DFT results

With r2SCAN+rVV10, we obtain for magnesium chloride (0001) (P-3m1)/lead bromide (001) (Pnma) a work of separation of 0.172 J/m², a shortest distance across of 3.45 Å and an interface dipole of 0.0161 eV.

Calculations on the SiH/tin diselenide vdW heterojunction with HSE06 with r2SCAN's spin-orbit shift (remark: unreliable, as it has next to no gap) yield a calculated lower sheet's gap of 1.45 eV and a calculated upper sheet's gap of 2.91 eV.

With HSE06 with spin–orbit coupling, we obtain for CdSe/Cd0.3125Mg0.6875Se0.875Te0.125 on Zn0.125Cd0.875Se(001) an electron barrier from the first layer into the second of 0.838 eV, a hole barrier from the first layer into the second of 0.221 eV, a calculated first layer's gap of 1.37 eV and a calculated second layer's gap of 2.43 eV.

With r2SCAN+rVV10 with HSE06 band edges, we obtain for magnesium chloride (0001) (P-3m1) on tellurium(10-10) (P3₁21) a valence offset (film less substrate) of -4.27 eV and a conduction offset (film less substrate) of 2.32 eV.